{"compound": "F3MgTl fluoroperovskite", "method": "r2SCAN+rVV10", "total magnetic moment per atom [μ_B/atom]": 0.00}
{"compound": "ordered KGa0.5Al0.5Te0.5Se1.5(010) surface", "space_group": "Cmmm", "method": "r2SCAN meta-GGA", "surface energy σ [J/m^2]": 0.19}
{"compound": "Cu3La3Sb4", "space_group": "I-43d", "method": "r2SCAN+rVV10", "incompressibility [GPa]": 77}
{"compound": "CuPo", "space_group": "P63mc", "method": "r2SCAN+rVV10", "ρ [g/cm3]": 8.43, "E_compound − E_competing phases [meV per atom]": 218, "atomization energy per atom [eV/atom]": 3.08, "density of states at the Fermi level [per eV per atom]": 0.61}